Computed values

- germanium dangling bond with two Si back-bonds and one Ge back-bond near the SiO2/Si0.75Ge0.25(001) interface, Si0.75Ge0.25 relaxed, 0.9 Å into the Si0.75Ge0.25 from interface 1, Fermi level at the VBM of Si0.75Ge0.25, against H2 molecules: HISS (remark: one site in one model; not checked against measurements) formation energy of the defect in charge state +1 relative to the same site passivated by hydrogen 1.24 eV, formation energy of the defect in charge state 0 relative to the same site passivated by hydrogen 1.07 eV, formation energy of the defect in charge state -1 relative to the same site passivated by hydrogen 1.86 eV
- near-interface Si dangling bond with three O back-bonds at SiO2/Si-strained Si0.5Ge0.5(001), 3.2 Å into the amorphous SiO2 from interface 2, Fermi level at the VBM of Si0.5Ge0.5, against H2 molecules: r2SCAN (remark: one site in one model; not checked against measurements) formation energy of the defect in charge state +1 relative to the same site passivated by hydrogen 2.64 eV, formation energy of the defect in charge state 0 relative to the same site passivated by hydrogen 1.88 eV, formation energy of the defect in charge state -1 relative to the same site passivated by hydrogen 2.62 eV
- O dangling bond with one Si back-bond near the SiO2/Si(001) interface (model 3), 5.4 Å into a-SiO2 from interface 1 (EF = E_VBM of Si, μ set by H2 molecules): HSE06 (remark: one site in one model; not checked against measurements) formation energy of the defect in charge state 0 relative to the same site passivated by hydrogen 3.16 eV, formation energy of the defect in charge state -1 relative to the same site passivated by hydrogen 3.05 eV
- Si dangling bond back-bonded to three Si atoms near the Si2N2O/Si(001) interface, Si side, 1.0 Å from interface 2, Fermi level at the top of the Si valence band, w.r.t. H2 molecules: HISS (remark: one site in one model; not checked against measurements) formation energy of the defect in charge state +1 relative to the same site passivated by hydrogen 1.02 eV, formation energy of the defect in charge state 0 relative to the same site passivated by hydrogen 1.10 eV, formation energy of the defect in charge state -1 relative to the same site passivated by hydrogen 2.36 eV
- an O dangling bond (backed by three Hf) near the interface of amorphous HfO2 on monolayer WS2, 1.9 Å into the amorphous HfO2 from interface 1, Fermi level at the VBM of monolayer WS2, against H2 molecules: r2SCAN+rVV10 (remark: one site in one model; not checked against measurements) formation energy of the defect in charge state -1 relative to the same site passivated by hydrogen 1.89 eV
- Si dangling bond back-bonded to three Si atoms near the HfSiO4/Si(001) interface, 0.7 Å into the Si from interface 1, the upper (001) face of Si against HfSiO4, Fermi level at the VBM of Si, against H2 molecules: r2SCAN (remark: one site in one model; not checked against measurements) formation energy of the defect in charge state +1 relative to the same site passivated by hydrogen 1.25 eV, formation energy of the defect in charge state 0 relative to the same site passivated by hydrogen 1.09 eV, formation energy of the defect in charge state -1 relative to the same site passivated by hydrogen 1.77 eV
- an As dangling bond (backed by two Ga and one In) near the interface of Al2O3 on In0.5Ga0.5As(110), 0.6 Å into the In0.5Ga0.5As from interface 1, the upper (110) face of In0.5Ga0.5As against Al2O3, Fermi level at the VBM of In0.5Ga0.5As, against H2 molecules: HISS (remark: one site in one model; the defect moves or rebonds away from this site; a charge may be bound only by the small cell; not checked against measurements) formation energy of the defect in charge state 0 relative to the same site passivated by hydrogen -0.02 eV
- near-interface Ga dangling bond backed by three N, HfO2 on GaN(0001), in GaN, 0.7 Å from interface 1 (HfO2 on Ga-face GaN(0001)), EF at the GaN VBM, referenced to molecular H2: r2SCAN (remark: one site in one model; not checked against measurements) formation energy of the defect in charge state +1 relative to the same site passivated by hydrogen -0.98 eV, formation energy of the defect in charge state 0 relative to the same site passivated by hydrogen 1.20 eV, formation energy of the defect in charge state -1 relative to the same site passivated by hydrogen 3.88 eV